DFT results

Q: What does r2SCAN give for cubic potassium hexafluorosilicate(331) (Fm-3m) (top layer 2 F, then KF)?
A: The surface relaxation Δz of the outer F atoms (relative to the slab center, outward positive) is -0.10 Å.

Task: estimate the r2SCAN result for trigonal LaMgPd2Ge2(10-10) (P-3m1) (top layer half a plane of LaMg, then PdGe).
Answer: work function φ 3.32 eV

Q: What does HSE06 give for a N monovacancy (V_{N}) in rhombohedral Al3O3N (R-3m) (remark: further charges may be stable)?
A: The trap level Et − Ev (0/1-) is 5.74 eV and the trap depth Ec − Et (0/1-) is 0.11 eV.

Task: estimate the r2SCAN+rVV10 with HSE06 band edges result for a Te monovacancy (V_{Te}) in smirnite (Bi2O2(TeO3)) (in the growth limit that most favours this defect) (remark: further charges may be stable).
Answer: formation energy with the Fermi level at midgap 4.83 eV

Q: What does r2SCAN+rVV10 with HSE06 band edges give for a Cu monovacancy (V_{Cu}) in orthorhombic BaYCuTe3 (Cmcm) (in the growth limit that most favours this defect)?
A: The defect formation energy of the +1 charge state for EF at the valence band edge is 1.19 eV, the defect formation energy of the 0 charge state for EF at the valence band edge is 0.56 eV and the defect formation energy of the -1 charge state for EF at the valence band edge is 0.58 eV.

Q: What does HSE06 give for As at the Ge position (As_{Ge}) in monoclinic GeSiS3 (P2_1/c) (remark: further charges may be stable)?
A: The trap level Et − Ev (1+/1-) is 1.66 eV and the trap depth Ec − Et (1+/1-) is 1.24 eV.

Task: estimate the r2SCAN result for Sr2InIrO6 double perovskite(010) (top layer O, then O and SrO).
Answer: surface relaxation Δz of the outer O atoms (relative to the slab center, outward positive) -0.23 Å

Q: What does r2SCAN with HSE06 band edges give for In on Cd's site in CdZn4Se4S (Imm2) (in the growth that favours it most) (remark: further charges may be stable)?
A: The defect formation energy of the +1 charge state for EF at the valence band edge is -1.23 eV and the defect formation energy of the -1 charge state for EF at the valence band edge is 3.69 eV.

Task: estimate the HSE06 result for the O-N pair (O_{C}–N_{C}) in 4H-silicon carbide.
Answer: metastable trap level Et − Ev (1+/0) 2.95 eV, metastable trap depth Ec − Et (1+/0) 0.19 eV, metastable trap level Et − Ev (0/1-) 2.80 eV and metastable trap depth Ec − Et (0/1-) 0.34 eV

Q: What does r2SCAN+rVV10 give for monoclinic Ba3Bi2Se6(001) (C2/m) (top layer half a plane of Se, then Bi)?
A: The half the trace of the surface stress tensor (tensile positive) is -0.9 N/m.

Q: What does r2SCAN+rVV10 with HSE06 band edges give for the S self-interstitial (S_{i}) in rhombohedral Ba2SeS (R-3m) (in the growth limit that most favours this defect) (remark: further charges may be stable)?
A: The defect formation energy of the +2 charge state for EF at the valence band edge is 0.39 eV, the defect formation energy of the +1 charge state for EF at the valence band edge is 0.76 eV, the defect formation energy of the 0 charge state for EF at the valence band edge is 1.07 eV and the defect formation energy of the -2 charge state for EF at the valence band edge is 6.14 eV.

Q: What does r2SCAN give for tetragonal Ni12P5(101) (top layer 2 Ni, then NiP)?
A: The work function φ is 4.84 eV.

Task: estimate the r2SCAN with HSE06 band edges result for a S monovacancy (V_{S}) in beta-lanthanum disulfide (Wyckoff position 4c at (0.39, 0.25, 0.14), growth conditions giving the defect its lowest formation energy).
Answer: defect formation energy of the +2 charge state for EF at the valence band edge 0.07 eV, defect formation energy of the +1 charge state for EF at the valence band edge 0.58 eV and defect formation energy of the 0 charge state for EF at the valence band edge 0.74 eV

Task: estimate the r2SCAN result for orthorhombic Ta2NbC3(103) (Immm) (top layer Ta2NbC3, then Ta2NbC3).
Answer: surface energy 1.68 J m⁻²

Q: What does r2SCAN with HSE06 band edges give for the O self-interstitial (O_{i}) in pectolite (NaCa2Si3O8(OH))?
A: The zero-phonon line energy E_ZPL for capture of a hole by the defect with charge -1 is 3.63 eV and the relaxation energy for hole capture in charge state -1 is 2.84 eV.

Task: estimate the r2SCAN result for the (010) surface of Ti(CO3)2 (P21/c) (ending in O over Ti, from the bulk band edges).
Answer: electron affinity χ 7.32 eV

Task: estimate the r2SCAN with HSE06 band edges result for a F monovacancy (V_{F}) in orthorhombic BaZrF6 (barium hexafluorozirconate) (Cmme) (16o position, fractional coordinates 0.19, 0.13, 0.75).
Answer: zero-phonon line energy E_ZPL for capture of a hole by the defect with charge 0 7.70 eV, relaxation energy for hole capture in charge state 0 2.34 eV, luminescence peak if a centre of charge 0 captures a hole radiatively 5.36 eV and full width at half maximum of the emission band at 300 K for hole capture at charge 0 0.88 eV

Q: What does r2SCAN give for tetragonal Sr2Zn4AlSi3(100) (P-4m2) (top layer SrZn2AlSi, then SrZn2Si2)?
A: The work function φ is 3.74 eV.

Q: What does HSE06 give for Sc vacancy in ScAl3C3 (P63/mmc)?
A: The trap level Et − Ev (0/1-) is 0.00 eV, the trap depth Ec − Et (0/1-) is 0.74 eV, the trap level Et − Ev (1-/2-) is 0.00 eV, the trap depth Ec − Et (1-/2-) is 0.74 eV, the trap level Et − Ev (2-/3-) is 0.01 eV and the trap depth Ec − Et (2-/3-) is 0.73 eV.

Task: estimate the r2SCAN result for a statistically disordered mixed crystal of Y0.65La0.35NbO4 (C2/c).
Answer: formation energy from the elements -3.44 eV/atom

Q: What does r2SCAN give for rhombohedral InGaO3(10-11) (R-3) (top layer O, then Ga)?
A: The surface relaxation Δz of the outer O atoms (relative to the slab center, outward positive) is 0.10 Å.

Q: What does r2SCAN+rVV10 with HSE06 band edges give for O at the As position (O_{As}) in rhombohedral K3Ag3As2 (R-3m) (in the growth limit that most favours this defect)?
A: The formation energy with the Fermi level at midgap is 2.04 eV.

Task: estimate the r2SCAN+rVV10 with HSE06 band edges result for C on Bi's site in Sm3Au3Bi4 (I-43d) (in the growth that favours it most).
Answer: defect formation energy of the +1 charge state for EF at the valence band edge 4.27 eV, defect formation energy of the 0 charge state for EF at the valence band edge 4.47 eV and defect formation energy of the -1 charge state for EF at the valence band edge 4.67 eV

Q: What does r2SCAN give for the (01-1) surface of LiInNb3Cl9 (P-1) (ending in Cl over Cl, Cl and Li, from the bulk band edges)?
A: The electron affinity χ is 4.09 eV.

Task: estimate the HSE06 result for monoclinic ZnSiAsP(20-1) (Cc) (top layer SiAs, then ZnP, from the bulk band edges).
Answer: ionization energy 5.67 eV

Q: What does r2SCAN with HSE06 band edges give for N on O's site in Bi2Mo3O12 (P21/c) (site 4e at 0.38 0.21 0.43, in the growth that favours it most) (remark: further charges may be stable)?
A: The formation energy with the Fermi level at midgap is 3.54 eV.

Task: estimate the r2SCAN result for tetragonal Pd5HgSe(101) (P4/mmm) (top layer half a plane of Pd, then Pd and Pd).
Answer: half the trace of the surface stress tensor (tensile positive) 0.1 N/m

Q: What does r2SCAN with HSE06 band edges give for Cl at the O position (Cl_{O}) in monoclinic Cd2(SO4)(OH)2 (C2/c) (Wyckoff site 8f, x = 0.18, y = 0.13, z = 0.8)?
A: The trap level Et − Ev (1+/1-) is 3.82 eV and the trap depth Ec − Et (1+/1-) is 0.75 eV.

Q: What does r2SCAN give for tetragonal Ba2Ag3AlSn4(100) (P-4m2) (top layer BaAgAlSn2, then BaAg2Sn2)?
A: The work function φ is 3.71 eV.

Task: estimate the r2SCAN+rVV10 result for rhombohedral La8GeSe3S4(0001) (R-3m) (top layer 4 S, then 4 La and, on the other side, top layer 4 La, then GeSe3).
Answer: γ_avg 1.46 J m⁻² and directionally averaged mean tensile surface stress f -0.6 N/m

Task: estimate the r2SCAN with HSE06 band edges result for Al at the Sn position (Al_{Sn}) in benitoite-type BaSnSi3O9 (remark: further charges may be stable).
Answer: luminescence band width at 300 K for capture of an electron by the defect with charge 0 0.81 eV

Task: estimate the r2SCAN result for the (001) surface of La3AlCrS7 (P21) (ending in S over S and La).
Answer: sphere-integrated magnetic moment of the topmost chromium atoms 3.24 μB